{"compound": "IrLaCa2(031)", "space_group": "Pnma", "method": "r2SCAN+rVV10", "work function [eV]": 2.76}
{"compound": "Rh4Hf3(10-10)", "space_group": "R-3", "method": "r²SCAN", "work function [eV]": 4.05}